Simulation summary

[r2SCAN meta-GGA] In2O3 (amorphous), In atom (bonded to 5 O and 1 H; to 6 O without the defect; 2.31 Å from the defect) at an O vacancy holding one H (charge +1; as H on metal; the missing O was bonded to 3 In; nearest metals In at 2.2 Å, In at 2.2 Å, In at 2.3 Å, In at 3.8 Å and In at 3.8 Å) (remark: such values missed their lab check, which had only other elements; a learned potential made the glass): ¹¹⁵In quadrupole coupling C_Q (eQV_zz/h) = 293 MHz, η (EFG) = 0.20
[LAK on r²SCAN geometries] a-InGaZnO4 at a low density of 4.75 g/cm³, In atom (bonded to 5 O; 2.58 Å from the defect) at interstitial H (charge -1; as a hydroxyl; nearest metals Zn at 2.4 Å, In at 2.6 Å, In at 2.6 Å, In at 2.9 Å and Zn at 3.2 Å) (remark: such values missed their lab check, which had only other elements; a learned potential made the glass; it may ionize in a larger cell; metals trap two of the electrons, and in HSE06 such forms are almost never as stable as charge +1): ¹¹⁵In quadrupole coupling C_Q (eQV_zz/h) = -166 MHz
[HSE06 on r²SCAN geometries] a-InGaZnO (In:Ga:Zn = 3:1:2), In atom (bonded to 6 O; 3.16 Å from the defect) at interstitial H (charge -1; as a hydroxyl; nearest metals Ga at 2.3 Å, In at 2.7 Å, In at 2.7 Å, Zn at 3.1 Å and In at 3.2 Å) (remark: such values missed their lab check, which had only other elements; a learned potential made the glass; metals trap two of the electrons, and in HSE06 such forms are almost never as stable as charge +1; includes a lasting rearrangement of the glass): ¹¹⁵In quadrupole coupling C_Q (eQV_zz/h) = -184 MHz
[r²SCAN with semicore states] a-InGaZnO (In:Ga:Zn = 2:1:1), In atom (bonded to 6 O at 2.12 to 2.24 Å), defect-free, quenched sample 1 (remark: such values missed their lab check, which had only other elements; a learned potential made the glass): ¹¹⁵In quadrupole coupling C_Q (eQV_zz/h) = 129 MHz
[r²SCAN with semicore states] amorphous In-Ga-Zn oxide (In:Ga:Zn = 3:1:1), In atom (bonded to 6 O at 2.10 to 2.31 Å), defect-free, quenched sample 1 (remark: such values missed their lab check, which had only other elements; a learned potential made the glass; the sign means little, as η is near 1): ¹¹⁵In quadrupole coupling C_Q (eQV_zz/h) = -168 MHz
[r²SCAN with semicore states] amorphous In-Ga-Zn oxide (In:Ga:Zn = 4:2:3), In atom (bonded to 5 O at 2.08 to 2.19 Å), defect-free, quenched sample 1 (remark: such values missed their lab check, which had only other elements; a learned potential made the glass): ¹¹⁵In quadrupole coupling C_Q (eQV_zz/h) = 299 MHz
[r2SCAN meta-GGA] amorphous In-Ga mixed oxide with a molar In-to-Ga ratio of 3:1, In atom (bonded to 5 O; 3.03 Å from the defect) at interstitial H (charge +1; as a hydroxyl; nearest metals In at 2.7 Å, In at 2.8 Å, In at 2.8 Å, In at 3.0 Å and In at 3.0 Å) (remark: such values missed their lab check, which had only other elements; a learned potential made the glass; includes a lasting rearrangement of the glass): ¹¹⁵In quadrupole coupling C_Q (eQV_zz/h) = 122 MHz, η (EFG) = 0.35
[HSE06 on r²SCAN geometries] amorphous In-Ga mixed oxide with a molar In-to-Ga ratio of 2:1, In atom (bonded to 6 O; 3.71 Å from the defect) at interstitial H (charge -1; as H on metal; nearest metals In at 1.9 Å, In at 2.0 Å, In at 2.4 Å, Ga at 2.7 Å and Ga at 3.2 Å) (remark: such values missed their lab check, which had only other elements; a learned potential made the glass; usually not the lowest form at this charge): ¹¹⁵In quadrupole coupling C_Q (eQV_zz/h) = -215 MHz
[HSE06 on r²SCAN geometries] a-InGaZnO (In:Ga:Zn = 2:1:2), In atom (bonded to 6 O; 3.03 Å from the defect) at interstitial H (charge -1; as H on metal; nearest metals Zn at 1.6 Å, Ga at 1.8 Å, In at 3.0 Å, Zn at 3.5 Å and In at 3.5 Å) (remark: such values missed their lab check, which had only other elements; a learned potential made the glass; usually not the lowest form at this charge; includes a lasting rearrangement of the glass): ¹¹⁵In quadrupole coupling C_Q (eQV_zz/h) = -173 MHz
[r2SCAN meta-GGA] a-InGaZnO (In:Ga:Zn = 1:1:4), In atom (bonded to 6 O; 3.80 Å from the defect) at an O vacancy holding one H (charge -1; as H on metal; the missing O was bonded to 1 In and 2 Zn; nearest metals Zn at 1.9 Å, Zn at 1.9 Å, In at 2.5 Å, Zn at 3.0 Å and Ga at 3.1 Å) (remark: such values missed their lab check, which had only other elements; a learned potential made the glass; metals trap two of the electrons, and in HSE06 such forms are almost never as stable as charge +1; includes a lasting rearrangement of the glass; the sign means little, as η is near 1): ¹¹⁵In quadrupole coupling C_Q (eQV_zz/h) = 132 MHz, η (EFG) = 0.91
[LAK on r²SCAN geometries] a-InGaZnO (In:Ga:Zn = 10:1:1), In atom (bonded to 4 O and 1 H; to 5 O without the defect; 1.95 Å from the defect) at an O vacancy holding two H (charge 0; as two H on metals; the missing O was bonded to 3 In; nearest metals In at 1.7 Å, In at 2.3 Å, In at 2.3 Å, In at 3.1 Å and In at 3.6 Å) (remark: such values missed their lab check, which had only other elements; a learned potential made the glass): ¹¹⁵In quadrupole coupling C_Q (eQV_zz/h) = 249 MHz
[LAK on r²SCAN geometries] a-InGaZnO (In:Ga:Zn = 1:1:2), In atom (with a share of the trapped electrons; neighbours O at 2.13, 2.18, 2.22 and 2.25 Å; nearest metal Ga at 2.86 Å; 1.76 Å from the defect) at an O vacancy (charge 0; the missing O was bonded to 1 In, 1 Ga and 1 Zn; nearest metals Ga at 1.4 Å, In at 1.8 Å, Zn at 2.4 Å, Zn at 3.2 Å and Zn at 3.3 Å) (remark: such values missed their lab check, which had only other elements; a learned potential made the glass): ¹¹⁵In quadrupole coupling C_Q (eQV_zz/h) = 333 MHz, η (EFG) = 0.18